Calculated properties

According to HSE06 with spin–orbit coupling, electrons as charge carriers in tetragonal Ba2S5W in I4mm has an absolute Seebeck coefficient S(T = 600 K) at doping level N = 1e+18 cm⁻³ of -594 μV/K, an absolute Seebeck coefficient S(T = 600 K) at doping level N = 1e+19 cm⁻³ of -397 μV/K, an absolute Seebeck coefficient S(T = 600 K) at doping level N = 1e+20 cm⁻³ of -208 μV/K and an absolute Seebeck coefficient S(T = 600 K) at doping level N = 1e+21 cm⁻³ of -72 μV/K.
At the HSE06 with spin–orbit coupling level, electrons as charge carriers in triclinic Ge2MgO5 in P-1 shows an absolute Seebeck coefficient S(T = 600 K) at doping level N = 1e+18 cm⁻³ of -444 μV/K, an absolute Seebeck coefficient S(T = 600 K) at doping level N = 1e+19 cm⁻³ of -251 μV/K and an absolute Seebeck coefficient S(T = 600 K) at doping level N = 1e+20 cm⁻³ of -92 μV/K.
According to HSE06 with spin–orbit coupling, holes in B3 aluminium phosphide has an absolute Seebeck coefficient S(T = 600 K) at doping level N = 1e+18 cm⁻³ of 683 μV/K, an absolute Seebeck coefficient S(T = 600 K) at doping level N = 1e+19 cm⁻³ of 485 μV/K, an absolute Seebeck coefficient S(T = 600 K) at doping level N = 1e+20 cm⁻³ of 290 μV/K and an absolute Seebeck coefficient S(T = 600 K) at doping level N = 1e+21 cm⁻³ of 116 μV/K.
At the HSE06 with spin–orbit coupling level, holes in HfSeS in P3m1 shows an absolute Seebeck coefficient S(T = 600 K) at doping level N = 1e+18 cm⁻³ of 535 μV/K, an absolute Seebeck coefficient S(T = 600 K) at doping level N = 1e+19 cm⁻³ of 341 μV/K, an absolute Seebeck coefficient S(T = 600 K) at doping level N = 1e+20 cm⁻³ of 174 μV/K and an absolute Seebeck coefficient S(T = 600 K) at doping level N = 1e+21 cm⁻³ of 69 μV/K.
At the HSE06 with spin–orbit coupling level, electrons as charge carriers in cubic copper(I) phosphate in P-43m shows an absolute Seebeck coefficient S(T = 600 K) at doping level N = 1e+18 cm⁻³ of -483 μV/K, an absolute Seebeck coefficient S(T = 600 K) at doping level N = 1e+19 cm⁻³ of -288 μV/K and an absolute Seebeck coefficient S(T = 600 K) at doping level N = 1e+20 cm⁻³ of -116 μV/K.
According to r2SCAN with spin–orbit coupling, electrons in YZnAsO in P4/nmm has an absolute Seebeck coefficient S(T = 600 K) at doping level N = 1e+18 cm⁻³ of -714 μV/K, an absolute Seebeck coefficient S(T = 600 K) at doping level N = 1e+19 cm⁻³ of -516 μV/K, an absolute Seebeck coefficient S(T = 600 K) at doping level N = 1e+20 cm⁻³ of -321 μV/K and an absolute Seebeck coefficient S(T = 600 K) at doping level N = 1e+21 cm⁻³ of -148 μV/K.
According to HSE06 with spin–orbit coupling, holes in Al2GeO5 in Pnnm has an absolute Seebeck coefficient S(T = 600 K) at doping level N = 1e+18 cm⁻³ of 747 μV/K, an absolute Seebeck coefficient S(T = 600 K) at doping level N = 1e+19 cm⁻³ of 548 μV/K, an absolute Seebeck coefficient S(T = 600 K) at doping level N = 1e+20 cm⁻³ of 351 μV/K and an absolute Seebeck coefficient S(T = 600 K) at doping level N = 1e+21 cm⁻³ of 162 μV/K.
According to r2SCAN with spin–orbit coupling, electrons as charge carriers in trigonal dysprosium oxysulfide in P-3m1 has an absolute Seebeck coefficient S(T = 600 K) at doping level N = 1e+18 cm⁻³ of -590 μV/K, an absolute Seebeck coefficient S(T = 600 K) at doping level N = 1e+19 cm⁻³ of -393 μV/K, an absolute Seebeck coefficient S(T = 600 K) at doping level N = 1e+20 cm⁻³ of -204 μV/K and an absolute Seebeck coefficient S(T = 600 K) at doping level N = 1e+21 cm⁻³ of -74 μV/K.
At the r2SCAN with spin–orbit coupling level, holes in triclinic AuN2Te in P-1 (remark: The undoped crystal's own electrons and holes change the coefficient by 10 μV/K or more up to 10¹⁸ per cm³ at 600 K and up to 10¹⁹ at 900 K, and the second set's often at heavier doping and lower temperature too. Those values hang on the gap, and on giving electrons and holes the same relaxation time. r2SCAN usually makes a gap too narrow. HSE06 gives these bands a gap of 1.13 eV) shows an absolute Seebeck coefficient S(T = 600 K) at doping level N = 1e+18 cm⁻³ of 585 μV/K, an absolute Seebeck coefficient S(T = 600 K) at doping level N = 1e+19 cm⁻³ of 400 μV/K, an absolute Seebeck coefficient S(T = 600 K) at doping level N = 1e+20 cm⁻³ of 204 μV/K and an absolute Seebeck coefficient S(T = 600 K) at doping level N = 1e+21 cm⁻³ of 52 μV/K.
According to HSE06 with spin–orbit coupling, electrons as charge carriers in monoclinic O8Sr2Te3 in C2/c has an absolute Seebeck coefficient S(T = 600 K) at doping level N = 1e+18 cm⁻³ of -698 μV/K, an absolute Seebeck coefficient S(T = 600 K) at doping level N = 1e+19 cm⁻³ of -500 μV/K, an absolute Seebeck coefficient S(T = 600 K) at doping level N = 1e+20 cm⁻³ of -302 μV/K and an absolute Seebeck coefficient S(T = 600 K) at doping level N = 1e+21 cm⁻³ of -112 μV/K.
At the HSE06 with spin–orbit coupling level, holes in Ag2Hf(PO4)2 in P-3 (remark: The holes are so heavy that they may hop rather than move in bands, which the calculation assumes) shows an absolute Seebeck coefficient S(T = 600 K) at doping level N = 1e+18 cm⁻³ of 835 μV/K, an absolute Seebeck coefficient S(T = 600 K) at doping level N = 1e+19 cm⁻³ of 637 μV/K, an absolute Seebeck coefficient S(T = 600 K) at doping level N = 1e+20 cm⁻³ of 438 μV/K and an absolute Seebeck coefficient S(T = 600 K) at doping level N = 1e+21 cm⁻³ of 239 μV/K.
At the HSE06 with spin–orbit coupling level, holes in tetragonal AgAl2CuSe4 in I-42m shows an absolute Seebeck coefficient S(T = 600 K) at doping level N = 1e+18 cm⁻³ of 642 μV/K, an absolute Seebeck coefficient S(T = 600 K) at doping level N = 1e+19 cm⁻³ of 446 μV/K, an absolute Seebeck coefficient S(T = 600 K) at doping level N = 1e+20 cm⁻³ of 262 μV/K and an absolute Seebeck coefficient S(T = 600 K) at doping level N = 1e+21 cm⁻³ of 124 μV/K.
At the HSE06 with spin–orbit coupling level, electrons as charge carriers in hexagonal ordered GaSe0.75S0.25 in P63mc shows an absolute Seebeck coefficient S(T = 600 K) at doping level N = 1e+18 cm⁻³ of -609 μV/K, an absolute Seebeck coefficient S(T = 600 K) at doping level N = 1e+19 cm⁻³ of -411 μV/K, an absolute Seebeck coefficient S(T = 600 K) at doping level N = 1e+20 cm⁻³ of -222 μV/K and an absolute Seebeck coefficient S(T = 600 K) at doping level N = 1e+21 cm⁻³ of -80 μV/K.
According to HSE06 with spin–orbit coupling, electrons as charge carriers in triclinic BrMoTe4 in P-1 has an absolute Seebeck coefficient S(T = 600 K) at doping level N = 1e+18 cm⁻³ of -634 μV/K, an absolute Seebeck coefficient S(T = 600 K) at doping level N = 1e+19 cm⁻³ of -436 μV/K, an absolute Seebeck coefficient S(T = 600 K) at doping level N = 1e+20 cm⁻³ of -245 μV/K and an absolute Seebeck coefficient S(T = 600 K) at doping level N = 1e+21 cm⁻³ of -82 μV/K.
According to HSE06 with spin–orbit coupling, electrons as charge carriers in tetragonal CdGeIn2N4 in I-42m has an absolute Seebeck coefficient S(T = 600 K) at doping level N = 1e+18 cm⁻³ of -311 μV/K, an absolute Seebeck coefficient S(T = 600 K) at doping level N = 1e+19 cm⁻³ of -137 μV/K and an absolute Seebeck coefficient S(T = 600 K) at doping level N = 1e+20 cm⁻³ of -43 μV/K.
According to HSE06 with spin–orbit coupling, electrons as charge carriers in orthorhombic AsCaSbSrZn in Cmc21 has an absolute Seebeck coefficient S(T = 600 K) at doping level N = 1e+18 cm⁻³ of -478 μV/K, an absolute Seebeck coefficient S(T = 600 K) at doping level N = 1e+19 cm⁻³ of -284 μV/K and an absolute Seebeck coefficient S(T = 600 K) at doping level N = 1e+20 cm⁻³ of -115 μV/K.
At the r2SCAN with spin–orbit coupling level, electrons as charge carriers in rhombohedral yttrium scandate in R-3 shows an absolute Seebeck coefficient S(T = 600 K) at doping level N = 1e+18 cm⁻³ of -796 μV/K, an absolute Seebeck coefficient S(T = 600 K) at doping level N = 1e+19 cm⁻³ of -598 μV/K, an absolute Seebeck coefficient S(T = 600 K) at doping level N = 1e+20 cm⁻³ of -400 μV/K and an absolute Seebeck coefficient S(T = 600 K) at doping level N = 1e+21 cm⁻³ of -211 μV/K.
According to HSE06 with spin–orbit coupling, holes in GaVO4 in I-4 (remark: The holes are so heavy that they may hop rather than move in bands, which the calculation assumes) has an absolute Seebeck coefficient S(T = 600 K) at doping level N = 1e+18 cm⁻³ of 889 μV/K, an absolute Seebeck coefficient S(T = 600 K) at doping level N = 1e+19 cm⁻³ of 691 μV/K, an absolute Seebeck coefficient S(T = 600 K) at doping level N = 1e+20 cm⁻³ of 492 μV/K and an absolute Seebeck coefficient S(T = 600 K) at doping level N = 1e+21 cm⁻³ of 293 μV/K.
At the HSE06 with spin–orbit coupling level, holes in orthorhombic zinc oxysulfate in Cmcm shows an absolute Seebeck coefficient S(T = 600 K) at doping level N = 1e+18 cm⁻³ of 696 μV/K, an absolute Seebeck coefficient S(T = 600 K) at doping level N = 1e+19 cm⁻³ of 498 μV/K, an absolute Seebeck coefficient S(T = 600 K) at doping level N = 1e+20 cm⁻³ of 302 μV/K and an absolute Seebeck coefficient S(T = 600 K) at doping level N = 1e+21 cm⁻³ of 116 μV/K.
According to HSE06 with spin–orbit coupling, electrons in Ba3SrMg2Si4O14 in Cm has an absolute Seebeck coefficient S(T = 600 K) at doping level N = 1e+18 cm⁻³ of -484 μV/K, an absolute Seebeck coefficient S(T = 600 K) at doping level N = 1e+19 cm⁻³ of -289 μV/K and an absolute Seebeck coefficient S(T = 600 K) at doping level N = 1e+20 cm⁻³ of -117 μV/K.
According to r2SCAN with spin–orbit coupling, holes in monoclinic GeNa2O4Zn in Pc (remark: The holes are so heavy that they may hop rather than move in bands, which the calculation assumes) has an absolute Seebeck coefficient S(T = 600 K) at doping level N = 1e+18 cm⁻³ of 844 μV/K, an absolute Seebeck coefficient S(T = 600 K) at doping level N = 1e+19 cm⁻³ of 645 μV/K, an absolute Seebeck coefficient S(T = 600 K) at doping level N = 1e+20 cm⁻³ of 447 μV/K and an absolute Seebeck coefficient S(T = 600 K) at doping level N = 1e+21 cm⁻³ of 251 μV/K.
According to HSE06 with spin–orbit coupling, electrons as charge carriers in tetragonal silver orthophosphate in I-42m has an absolute Seebeck coefficient S(T = 600 K) at doping level N = 1e+18 cm⁻³ of -473 μV/K, an absolute Seebeck coefficient S(T = 600 K) at doping level N = 1e+19 cm⁻³ of -278 μV/K and an absolute Seebeck coefficient S(T = 600 K) at doping level N = 1e+20 cm⁻³ of -109 μV/K.
At the HSE06 with spin–orbit coupling level, electrons as charge carriers in monoclinic PtSe4Sn in C2/m shows an absolute Seebeck coefficient S(T = 600 K) at doping level N = 1e+18 cm⁻³ of -669 μV/K, an absolute Seebeck coefficient S(T = 600 K) at doping level N = 1e+19 cm⁻³ of -472 μV/K, an absolute Seebeck coefficient S(T = 600 K) at doping level N = 1e+20 cm⁻³ of -285 μV/K and an absolute Seebeck coefficient S(T = 600 K) at doping level N = 1e+21 cm⁻³ of -131 μV/K.
According to r2SCAN with spin–orbit coupling, holes in Ca(OH)2 in C2/c has an absolute Seebeck coefficient S(T = 600 K) at doping level N = 1e+18 cm⁻³ of 790 μV/K, an absolute Seebeck coefficient S(T = 600 K) at doping level N = 1e+19 cm⁻³ of 592 μV/K, an absolute Seebeck coefficient S(T = 600 K) at doping level N = 1e+20 cm⁻³ of 395 μV/K and an absolute Seebeck coefficient S(T = 600 K) at doping level N = 1e+21 cm⁻³ of 210 μV/K.